{"formula": "SrNiAuZn2", "sg": "Cmcm", "xc": "DFT (PBEsol)", "remark": "doubtful", "mixing energy relative to SrAu₂Zn₂ and SrNi₂Zn₂ in the I4/mmm structure [meV/atom]": -11.16}
{"formula": "AuNi₃Sr₂Zn₄", "sg": "#38", "xc": "r2SCAN+rVV10", "remark": "doubtful", "mixing energy relative to SrAu₂Zn₂ and SrNi₂Zn₂ in the I4/mmm structure [meV/atom]": -5.270}